First-principles data

Mn2CoAl (space group F-43m), dilute Cu solute by DFT (r2SCAN) (remark: it replaces Co; with a chemical potential of -0.51 eV for the replaced atom) => solution energy E_sol (elemental solute reference) -0.06 eV
hexagonal Mn₃Ge, isolated Ca solute atom by DFT (r2SCAN) (remark: it replaces Mn; with a chemical potential of -0.05 eV for the replaced atom) => solution energy E_sol (elemental solute reference) 1.35 eV